Calculated properties

hybrid DFT (HSE06) run on CoPd4Pt3 (C2/m, no. 12) finished: magnetization M = 0.6 Bohr magnetons per atom
DFT (LDA) run on C3Ge3Si4Sn2 (Pmm2, no. 25) (remark: doubtful: it includes the strain energy of another functional's geometry) finished: E_f = 0.4 eV/atom
DFT-PBEsol run on Zn4SSe2Te (P-4m2) finished: electron band mass = 0.10 m₀
hybrid DFT (HSE06) run on Au5Co2Si (Pbam, no. 55) finished: DOS near EF (about ±0.4 eV) = 0.307 states/eV per atom, spin polarization near the Fermi level = -24.56 %, maximum local spin moment = 1.863 μ_B
DFT (LDA) run on Mg2Ir2Ga3 (C2/m) finished: DOS near EF (about ±0.2 eV) = 0.371 states/eV per atom
DFT-PBEsol run on Ag7Rh (Fm-3m, no. 225) finished: polycrystalline shear wave velocity = 1.828 km/s, θD from the mean sound velocity = 242.7 K
BEEF-vdW run on FeIr3 (Pm-3m, no. 221), [001] axis strained uniaxially by -1.6% finished: magnetization M = 0.0 Bohr magnetons per atom
DFT (r2SCAN) run on AlCaPt2 (P4/mmm, no. 123) finished: E_f = -1.0 eV/atom
PET-OMat-S (machine-learned potential) run on CCdHf3 (Cmcm, no. 63) finished: Hill shear modulus = 67.99 GPa, VRH-averaged elastic modulus E = 172.7 GPa, ν (Hill average) = 0.270, longitudinal wave velocity of the polycrystalline aggregate = 4.245 km/s, polycrystalline shear wave velocity = 2.383 km/s, θD from the mean sound velocity = 299.6 K
DFT (r2SCAN) run on As6Ga7Sb (R3m, no. 160), (0001) plane strained biaxially by +3% finished: strain-induced change in total energy = 19.17 meV per atom, mean in-plane stress (negative in compression) = 4.199 GPa
DFT (r2SCAN) run on Zr2WTi2C5 (R3m), +1% uniaxial strain along [0001] finished: cell volume per atom = 11 A^3/atom
DFT (r2SCAN) run on F5In2OW (I4mm, no. 107), P = 12 GPa finished: lattice parameter a = 5.548 Å, c = 8.019 Å, volumetric mass density = 7.058 g/cm^3, mean NN distance = 2.074 Å, shortest O–X distance (X in the first shell) = 1.730 Å, maximum distance from O to its first-shell neighbors = 1.730 Å
PET-OMat-S (machine-learned potential) run on Cu2MnPt2 (R-3m, no. 166), with the lattice vectors of Pt2Cu2Al finished: B0 = 156 GPa
DFT (LDA) run on Cl6SiSr (Fm-3m, no. 225) finished: calculated minimum direct band gap = 2.457 eV
DFT (r2SCAN) run on CaZnBiSb (I4/mmm) finished: volumetric mass density = 6.722 g/cm^3, mean NN distance = 3.011 Å, lattice parameter a = 4.426 Å, c = 22.00 Å, average nearest-neighbor distance at the 12-coordinate Ca site = 3.473 Å
PET-OMAD-S (machine-learned potential) run on C2HfV2 (R-3m, no. 166) finished: E_f = -0.6 eV/atom